According to LDA, orthorhombic MgCoO2 (Pmmm) ((100) in-plane biaxial strain of -2%) has a lattice parameter a of 2.900 Å, a b-axis length of 2.910 Å, a unit-cell parameter c of 4.073 Å, a ρ of 5.568 g/cm³, an avg. NN distance r_NN of 2.036 Å and a smallest first-neighbour distance of magnesium of 2.036 Å.
At the LDA level, gamma-P3N5 (under biaxial strain of -3.6% in the (001) plane, other dimensions fixed) shows an avg. NN distance r_NN of 1.648 Å, a smallest first-neighbour distance of nitrogen of 1.561 Å and a maximum first-shell bond length around nitrogen of 1.701 Å.
According to PBE0@PBE, orthorhombic CsAuSe (Cmcm) ((001) in-plane biaxial strain of +0.75%) has a calculated E_g of 3.24 eV.
According to HSE06@PBE, monoclinic ordered H2Mg0.5Zn0.5O2 (C2/m) (ε_[010] = +1.5%, uniaxial) has a calculated E_g of 4.98 eV.
According to rev-vdW-DF2, α-GeSe has an arithmetic mean of the Voigt and Reuss shear moduli of 17.08 GPa, a Young's modulus (Voigt–Reuss–Hill average) of 42.82 GPa and a Poisson's ratio (Voigt–Reuss–Hill average) of 0.254.
According to PBEsol, ilmenite-type MnSnO3 has an E_f of -1.58 eV atom⁻¹.
At the PBE level, RuSeTe (Pmn21) shows a lattice parameter a of 3.939 Å, a b-axis length of 5.128 Å, a unit-cell parameter c of 6.249 Å, a ρ of 8.093 g/cm³ and an avg. NN distance r_NN of 2.551 Å.
At the WC level, HfV2N3 (I4/mmm) (on the lattice of HfTi2N3) shows a density of states N(E) averaged over approximately E_F ± 0.2 eV of 0.642 states/eV per atom.